First-principles data

La3Pt4Al7 (space group C2/m, no. 12) was studied in r2SCAN+rVV10, where its magnetic moment equals 0.00 μB per atom. MnCo5Al4 (space group P4/mmm, no. 123) was studied in DFT-r2SCAN (remark: the magnetic order is undecided), where its magnetic moment equals 0.48 μB per atom. Nb2CSe2 (space group P-3m1, no. 164) was studied in vdW-DF-cx, where its magnetic moment equals 0.00 μB per atom. LaMgRu (space group C2/m, no. 12) was studied in DFT-r2SCAN, where its magnetic moment equals 0.00 μB per atom. Y3N2 (space group P-3m1, no. 164) was studied in r2SCAN+D4, where its magnetic moment equals 0.00 μB per atom. Within DFT-r2SCAN, Rb2AlF5 (space group Pnma, no. 62) is found to have a magnetic moment of 0.00 μB per atom. Cu2ZnSnTe2Se2 (space group P1, no. 1) was studied in DFT-r2SCAN, where its magnetic moment equals 0.00 μB per atom. InHf3N2 (space group P63/mmc, no. 194) was studied in r2SCAN+rVV10, where its magnetic moment equals 0.00 μB per atom. InPaO4 (space group I41/amd) was studied in DFT-r2SCAN, where its magnetic moment equals 0.00 μB per atom. Within DFT-r2SCAN, HfTi2P (space group P42/n) is found to have a magnetic moment of 0.00 μB per atom. LaNiZn (space group Pnma, no. 62) was studied in DFT-r2SCAN, where its magnetic moment equals 0.00 μB per atom. Hf4TaN4 (space group I4/m, no. 87) was studied in DFT-PBEsol, where its magnetic moment equals 0.00 μB per atom. Mg8FeAl15O32 (space group R-3m, no. 166) was studied in DFT-r2SCAN (remark: the magnetic order is undecided), where its magnetic moment equals 0.09 μB per atom. Within DFT-r2SCAN, CeZnGe2 (space group I4/mmm, no. 139) is found to have a magnetic moment of 0.00 μB per atom. Within r2SCANh, Sm3AuO6 (space group P-1) (remark: 4f moments left out) is found to have a magnetic moment of 0.00 μB per atom. Within DFT-r2SCAN, scheelite-type HoVO4 (remark: 4f moments left out) is found to have a magnetic moment of 0.00 μB per atom. Within DFT-r2SCAN, Ba4O3 (space group Pm-3m, no. 221) is found to have a magnetic moment of 0.00 μB per atom. Within optB86b-vdW, MoSe11F72 (space group P-3) is found to have a magnetic moment of 0.00 μB per atom. Within r2SCAN+rVV10, CaB2C2 (space group I4/mcm) is found to have a magnetic moment of 0.00 μB per atom. HgZn7P8Se8S16 (space group C2) was studied in r2SCAN+D4, where its magnetic moment equals 0.00 μB per atom. Within DFT-r2SCAN, BiPdSe (space group P213, no. 198) is found to have a magnetic moment of 0.00 μB per atom. Ag8Mg3PdGa4F28 (space group P1, no. 1) was studied in DFT-r2SCAN (remark: the magnetic order is undecided), where its magnetic moment equals 0.05 μB per atom. Within DFT-r2SCAN, CeAuGe (space group P63mc, no. 186) (remark: the magnetic order is undecided) is found to have a magnetic moment of 0.00 μB per atom. BaAl2Ti2O8 (space group C2/c, no. 15) was studied in DFT-r2SCAN, where its magnetic moment equals 0.00 μB per atom. Within DFT-r2SCAN, Li2MgGeTe4 (space group I-42m, no. 121) is found to have a magnetic moment of 0.00 μB per atom. Within DFT-r2SCAN, Ca5Pb3 (space group P63/mcm) is found to have a magnetic moment of 0.00 μB per atom. CuCdIn4 (space group I422, no. 97) was studied in r2SCAN+rVV10, where its magnetic moment equals 0.00 μB per atom. Sc3CdC2 (space group P63/mmc) was studied in DFT-r2SCAN, where its magnetic moment equals 0.00 μB per atom. Within B3LYP, CaZr(AsO4)2 (space group I-4m2, no. 119) is found to have a magnetic moment of 0.00 μB per atom. Au7Hg (space group Fm-3m, no. 225) was studied in DFT-PBEsol, where its magnetic moment equals 0.00 μB per atom. Within DFT-HSE06, Ga2SnTe (space group I-42d, no. 122) is found to have a magnetic moment of 0.00 μB per atom. Within r2SCAN+rVV10, Th3Ni (space group Cmcm, no. 63) is found to have a magnetic moment of 0.00 μB per atom.